Calculated properties

## La2NiAu2 (space group C2/m)
r2SCAN meta-GGA results
electron occupation of the 5d subshell per lanthanum atom: 2.2
lanthanum 5d band centre (filled states only, Fermi level at zero): -2.42 eV
electron occupation of the 4f subshell per lanthanum atom: 0.2
lanthanum 4f band centre (filled states only, Fermi level at zero): -2.16 eV
electron occupation of the 3d subshell per nickel atom: 8.9
nickel 3d band centre (filled states only, Fermi level at zero): -1.58 eV